Task: estimate the DFT (r2SCAN) result for orthorhombic Tc2Co3Ga (space group Cmmm).
Answer: theoretical energy gap 0.00 eV